HfW (space group Cmmm); LDA; average DOS within approximately ±0.2 eV of the Fermi level 1.192 states/eV per atom; Fermi velocity averaged over the Fermi surface 5.024 10⁵ m/s
Au$_2$CuSn$_3$ intermetallic (space group P-3m1, trigonal), (10-10) facet, film thickness 11.1 Å; PBEsol; average DOS within approximately ±0.2 eV of the Fermi level 0.470 states/eV per atom
CoFe intermetallic (space group Imma, orthorhombic); r2SCAN; average DOS within approximately ±0.2 eV of the Fermi level 0.467 states/eV per atom; Fermi velocity averaged over the Fermi surface 5.362 10⁵ m/s; spin polarisation near the Fermi level -44.81 %; largest atomic spin magnetic moment 2.901 μ_B; vs experiment: Fe0.5Co0.5 (alloy): ordered moment 2.9 μB (for Fe, neutron diffraction)
In(10-11) surface (space group R-3m, rhombohedral), film thickness 8.6 Å; PW91 (remark: doubtful); average DOS within approximately ±0.2 eV of the Fermi level 0.504 states/eV per atom
Ge$_3$NbSi$_3$Ta$_2$(001) surface (space group C2, monoclinic), film thickness 6.7 Å; LDA; average DOS within approximately ±0.2 eV of the Fermi level 0.792 states/eV per atom
bcc Nb(111) surface, film thickness 7.5 Å; PBE; average DOS within approximately ±0.2 eV of the Fermi level 1.060 states/eV per atom
GeSiTi (space group C2/c, monoclinic); PBEsol; average DOS within approximately ±0.2 eV of the Fermi level 0.363 states/eV per atom
AsPTa$_2$, (010)-cut slab, ~8 Å thick ({100} of the parent tetragonal lattice), outermost As replaced by Sb; rev-vdW-DF2; average DOS within approximately ±0.2 eV of the Fermi level 0.589 states/eV per atom
MnBi intermetallic, (10-10)-cut slab, ~11 Å thick; PBEsol; average DOS within approximately ±0.2 eV of the Fermi level 0.517 states/eV per atom; spin polarisation near the Fermi level -4.93 %; largest atomic spin magnetic moment 3.592 μ_B
HfWN2 (space group P-6m2), (11-20) surface, 8.8 Å film; PBE; average DOS within approximately ±0.2 eV of the Fermi level 0.457 states/eV per atom
BrFe$_2$P (space group P4mm, tetragonal), 2D slab, 3-layer; PBE+D3(BJ); average DOS within approximately ±0.2 eV of the Fermi level 0.635 states/eV per atom; spin polarisation near the Fermi level -15.26 %; largest atomic spin magnetic moment 2.285 μ_B
TiW intermetallic (space group P2$_1$/m, monoclinic); LDA; average DOS within approximately ±0.2 eV of the Fermi level 1.205 states/eV per atom; Fermi velocity averaged over the Fermi surface 3.353 10⁵ m/s
TiPdSi2 (space group Pmc21), (010) surface, 14.3 Å film; PBEsol; average DOS within approximately ±0.2 eV of the Fermi level 0.582 states/eV per atom
CoCu intermetallic (space group P-6m2, hexagonal), (11-20) facet, film thickness 6.1 Å; PBEsol; average DOS within approximately ±0.2 eV of the Fermi level 1.136 states/eV per atom; spin polarisation near the Fermi level -72.36 %; largest atomic spin magnetic moment 1.833 μ_B
NaCl-type LaS(001) surface, film thickness 17.4 Å; PBE; average DOS within approximately ±0.2 eV of the Fermi level 0.508 states/eV per atom
zirconium titanium silicide ZrTiSi$_2$, (100)-cut slab, ≈10-Å-thick layer, indices in the ordered crystal's lattice basis; PBEsol; average DOS within approximately ±0.2 eV of the Fermi level 0.579 states/eV per atom
Ta2Co (space group I4/mcm), (101) surface, 7.7 Å film; PBE; average DOS within approximately ±0.2 eV of the Fermi level 1.150 states/eV per atom
copper thallium sulfide Cu$_2$TlS$_2$ (space group I4/mmm, tetragonal), (101) facet, film thickness 7.1 Å; r2SCAN; average DOS within approximately ±0.2 eV of the Fermi level 0.433 states/eV per atom
Ni2SbTe2 (space group P63/mmc), sheet, 3 layers; rev-vdW-DF2; average DOS within approximately ±0.2 eV of the Fermi level 0.525 states/eV per atom
TaW intermetallic (space group Cmmm, orthorhombic), (100) facet, film thickness 9.6 Å; PBEsol; average DOS within approximately ±0.2 eV of the Fermi level 1.236 states/eV per atom
PtAu intermetallic (space group P-6m2, hexagonal); WC (remark: doubtful); average DOS within approximately ±0.2 eV of the Fermi level 0.503 states/eV per atom
Ni(311) surface (space group Fm-3m, cubic), film thickness 11.4 Å; PBE; average DOS within approximately ±0.2 eV of the Fermi level 1.591 states/eV per atom; spin polarisation near the Fermi level -79.84 %; largest atomic spin magnetic moment 0.735 μ_B
FeB-type PtY (space group Pnma, orthorhombic); revPBE; average DOS within approximately ±0.2 eV of the Fermi level 0.565 states/eV per atom
GePt$_2$Si(100) surface (space group Pmn2$_1$, orthorhombic), film thickness 7.3 Å; PBEsol; average DOS within approximately ±0.2 eV of the Fermi level 0.397 states/eV per atom
RhCuAl4 (space group I422), (100) surface, 6.0 Å film; PBEsol (remark: doubtful); average DOS within approximately ±0.2 eV of the Fermi level 0.412 states/eV per atom
CGeSn$_2$(11-20) surface (space group P3m1, trigonal), film thickness 5.9 Å; PBE (remark: doubtful); average DOS within approximately ±0.2 eV of the Fermi level 0.286 states/eV per atom
L12 AgPt$_3$(111) surface, film thickness 6.8 Å; PBEsol; average DOS within approximately ±0.2 eV of the Fermi level 1.135 states/eV per atom
C$_2$GeSi$_2$Sn (space group P3m1, trigonal); PBEsol; average DOS within approximately ±0.2 eV of the Fermi level 0.169 states/eV per atom
titanium silicide TiSi, (010)-cut slab, thickness ~8 Å, Ta replacing the outermost Ti atoms; PBEsol; average DOS within approximately ±0.2 eV of the Fermi level 0.671 states/eV per atom
zirconium tin selenide ZrSnSe$_4$ (space group P2/m, monoclinic), 2D slab, 2-layer; r2SCAN; average DOS within approximately ±0.2 eV of the Fermi level 0.165 states/eV per atom
rock-salt ScC (space group Fm-3m), (001) surface, 4.6 Å film; rVV10; average DOS within approximately ±0.2 eV of the Fermi level 1.259 states/eV per atom
bcc Mo(110) surface, film thickness 6.6 Å; LDA; average DOS within approximately ±0.2 eV of the Fermi level 0.992 states/eV per atom